Computed values

According to DFT (PBEsol), Sc16Zr2As6P9S3 (space group P1) (two widely spaced dopants) has a DOS near EF (about ±0.4 eV) of 0.275 states/eV per atom. At the r2SCAN meta-GGA level, Ni9NbTi2Zr3 (space group Cm) shows an atomic volume of 13.9 Å³/atom. According to r2SCAN meta-GGA, CoIr5NiRu5 (space group Imm2) has an average distance between Ni and its 12 nearest neighbours of 2.659 Å. At the r2SCAN meta-GGA level, a (100) slab of NiCs2Br5 (space group I4mm) (11.3-Å-thick slab) shows a largest local magnetic moment (spin contribution) of 0.949 μ_B.